{"compound": "tetragonal Pt3W", "space_group": "I4/mmm, no. 139", "method": "vdW-DF-cx", "electronic DOS in a window of about ±0.2 eV centered on the Fermi energy [states/eV per atom]": 0.719, "⟨v_F⟩ [10⁵ m/s]": 4.112}
{"compound": "BaSrMo2O6", "space_group": "P4/mmm", "system": "-3.6% biaxial strain in the (001) plane", "method": "DFT (PBE)", "electronic DOS in a window of about ±0.2 eV centered on the Fermi energy [states/eV per atom]": 0.378, "average in-plane stress (tensile positive) [GPa]": -16.31}
{"compound": "tetragonal CuGaRbP2", "space_group": "P-4m2, no. 115", "method": "DFT (PBEsol)", "remark": "doubtful", "electronic DOS in a window of about ±0.2 eV centered on the Fermi energy [states/eV per atom]": 0.212}
{"compound": "GaLiTe2", "system": "2D sheet, same cell size and shape as InGaTe2", "method": "PW91", "electronic DOS in a window of about ±0.2 eV centered on the Fermi energy [states/eV per atom]": 0.807}